Formula	Symmetry	Case	Functional	Isomer shift against Ir metal (Ir) [mm/s]
IrCoV	P6_3/mmc	recoil-free γ-ray resonance absorption by iridium-193	DFT-r2SCAN	1.21